Simulation summary

ZrTi2Ni9 (R-3m), (0001) surface, 6.2 Å film by HSE12s -> calculated band gap 0.00 eV
zirconium diselenide (ZrSe2) (No. 12) by HSE -> calculated band gap 0.00 eV [measured: ZrSe2 (P-3m1): optical gap = 1.2 eV (nominal composition, actually Se-deficient, optical measurements)]
Pd10InHgSe2 (I4/mmm) by MS-B86bl -> calculated band gap 0.00 eV
YCaO2Cl (No. 12) by GGA-PBEsol -> calculated band gap 4.05 eV
TiMo2Ga2 intermetallic (No. 127), (100) surface plane, 16.7 Å thick film by HSE -> calculated band gap 0.00 eV
strontium selenite (SrSeO3) (No. 11), (100) surface plane, 12.6 Å thick film by HSE -> calculated band gap 5.28 eV
Ta5WMo6 intermetallic (No. 71) by HSE -> calculated band gap 0.00 eV
lanthanum manganese ruthenium phosphide LaMnRuP2 (No. 119), (100) surface plane, 4.0 Å thick film by r²SCAN -> calculated band gap 0.00 eV